When the elementary step *WOCl4 + *AlH2 → *WOCl3 + *AlH2Cl on the W(110) surface is calculated with optB88-vdW//rev-vdW-DF2 (remark: the same calculation in rev-vdW-DF2 missed its lab check; close to its periodic image, so may depend on the cell's size; the barrier may be far too high, as the path may not begin at the reactant's lowest pose; only an estimate, as no saddle converged), the activation barrier from reactants adsorbed at infinite separation is 0.60 eV.

When the second transition state in the aqueous cleavage of the Ge-H bond of Ge(GeH3)F2-H (a cluster model of germanium) by F⁻ (3 further explicit waters, etchant at 1 mol/L, associative path; at this point: Ge-O forms) is calculated with ωB97M-V/SMD//B3LYP-D4, the Ge-H WBO (bond to leaving group) is 0.83, the intrinsic atomic orbital partial charge on the central germanium atom is 1.19 e, the IAO charge on the leaving H is -0.19 e and the WBI of the forming Ge–O bond is 0.09.

We ran r²SCAN on an O atom (bonded to 3 In; 3.95 Å from the defect) at interstitial H (charge +1; as a hydroxyl; nearest metals In at 2.6 Å, In at 2.7 Å, In at 2.8 Å, Ga at 3.0 Å and In at 3.2 Å) in amorphous oxide with a metal composition of In:Ga:Zn = 10:1:1 (remark: such values missed their lab check; a learned potential made the glass) and found that its electric quadrupole coupling constant C_Q of the O-17 nucleus is 5.75 MHz and its asymmetry parameter η of the electric field gradient tensor is 0.10.

When the splitting of SiI3CH3* into CH3* and SiI3* on the tetragonal WSi2(112) surface with silicon as the outermost layer is calculated with harmonic transition-state theory on optB88-vdW//rev-vdW-DF2 (remark: the same calculation in rev-vdW-DF2 missed its lab check on barriers; only an estimate, as no saddle converged), the log10 of the forward rate constant in s⁻¹ at 200 °C is 0.0, the log10 of the forward rate constant in s⁻¹ at 300 °C is 2.4, the log10 of the forward rate constant in s⁻¹ at 400 °C is 4.1, the log10 of the reverse reaction rate per site in s⁻¹ at unit coverages and 300 °C is -9.4 and the base-10 logarithm of the reactive sticking coefficient at 300 °C is -7.6.

We ran RPBE//r²SCAN+rVV10 on the reaction Me* + H* → CH4 (ligand's removal by adsorbed hydrogen; following CH4 → Me* + H*) on bare Ir(111) (1.02 nm² cell) (remark: not checked against measurements) and found that its forward activation energy is 0.62 eV and its barrier for the back reaction of the adsorbed products is 0.96 eV.

We ran PBE0-D3(BJ)//ωB97X-D3(BJ) on the gas-phase dissociative ionization e⁻ + SnEt2 → SnEt⁺ + C2H5 + 2 e⁻ (remark: not checked against measurements) and found that its 0 K thermochemical limit for the reaction is 8.78 eV.

We ran HISS on V_N near the interfaces of Si3N4 on polar-terminated GaN (3.9 Å into the GaN from interface 1, the Ga face, (0001), of GaN against Si3N4, total charge +2, reaction: H in the N vacancy → the vacancy + H on a nearby anion) (remark: one path at one site in one model; a higher saddle may be missing; not checked against measurements) and found that its activation barrier in the forward direction is 2.56 eV.

We ran optB88-vdW//r²SCAN+rVV10 on the reaction aniline → NHPh* + H* (by N-H scission) on bare WC(0001), ending in W (slab cell with a surface area of 0.88 nm²) (remark: r2SCAN+rVV10 missed its lab check on barriers) and found that its activation barrier relative to the adsorbed state is 0.94 eV and its TS energy relative to separated reactants is -1.98 eV.